RuMgO₄ (P2/c) was studied in BEEF-vdW (remark: doubtful: it includes the strain energy of another functional's geometry), where its enthalpy of formation equals -1.48 eV/atom.

Sc4SbTeS3 (Cm) was studied in PET-OMat-S (machine-learned potential), where its enthalpy of formation equals -1.53 eV/atom.

Ni₂CuGeO₆ (R3) was studied in PBEsol (remark: doubtful), where its enthalpy of formation equals -1.00 eV/atom.

A 2D sheet of ReNb₃Se₈ (Cm) (1 layer) was studied in r2SCAN (remark: doubtful: it includes the strain energy of another functional's geometry), where its enthalpy of formation equals -0.87 eV/atom.

Within r2SCAN, Zn₅NbHf₄ (P4/mmm) is found to have an enthalpy of formation of -0.17 eV/atom.

Within HSE06, TlLi₂AsSe₄ (I-42m) is found to have an enthalpy of formation of -0.67 eV/atom.

NiNb₄As (P4/mcc) was studied in r2SCAN, where its enthalpy of formation equals -0.34 eV/atom.

Ru₂BaO₈ (C2/m) was studied in MACE-MPA-0 (machine-learned potential), where its enthalpy of formation equals -1.35 eV/atom.

SrNa₂O₂ (P-3m1) was studied in rev-vdW-DF2 (remark: doubtful: it includes the strain energy of another functional's geometry), where its enthalpy of formation equals -1.99 eV/atom.

monoclinic nickel tungstate was studied in HSE06 (remark: not the ground state; doubtful: it includes the strain energy of another functional's geometry), where its enthalpy of formation equals -1.96 eV/atom. In the lab, it shows a formation enthalpy of -1128.4 kJ/mol (298 K).

CuLuBaS₃ (Cmcm) was studied in PET-MAD-S 1.6+D3(BJ) (machine-learned potential), where its enthalpy of formation equals -2.06 eV/atom.

Within optB88-vdW, Al₃Ag₇ (P-1) (remark: doubtful: it includes the strain energy of another functional's geometry) is found to have an enthalpy of formation of -0.04 eV/atom.

SnRa₂ (Fm-3m) was studied in HSE06, where its enthalpy of formation equals -0.51 eV/atom.

Hf4SiC2 (Cmcm) was studied in LDA (remark: doubtful: it includes the strain energy of another functional's geometry), where its enthalpy of formation equals -0.89 eV/atom.

IrRhZnIn (P-43m) was studied in r2SCAN, where its enthalpy of formation equals -0.34 eV/atom.

Within r2SCAN, Au₂Ni₂Y₂La (P-1) is found to have an enthalpy of formation of -0.67 eV/atom.

LuYSrF₈ (C2) was studied in PBEsol, where its enthalpy of formation equals -4.07 eV/atom.

Within r2SCAN, SnSe₅ (C2/m) (remark: doubtful: it includes the strain energy of another functional's geometry) is found to have an enthalpy of formation of -0.10 eV/atom.

indium diiodide (InI₂) (Pnna) was studied in r2SCAN, where its enthalpy of formation equals -0.78 eV/atom.

Within PBEsol+D3(BJ), AlTlCu₂S₄ (I-4) (remark: doubtful: it includes the strain energy of another functional's geometry) is found to have an enthalpy of formation of -0.57 eV/atom.

Within PBEsol, Mn3Au4 (I4/mmm) (remark: not the ground state) is found to have an enthalpy of formation of 0.06 eV/atom.

ScO (R-3m) was studied in N12 (remark: doubtful: it includes the strain energy of another functional's geometry), where its enthalpy of formation equals -2.82 eV/atom.

Ti5Zn2Al (I4/mmm) was studied in BEEF-vdW (remark: doubtful: it includes the strain energy of another functional's geometry), where its enthalpy of formation equals -0.23 eV/atom.

NiZrMg (P-62m) was studied in AM05 (remark: doubtful: it includes the strain energy of another functional's geometry), where its enthalpy of formation equals -0.16 eV/atom.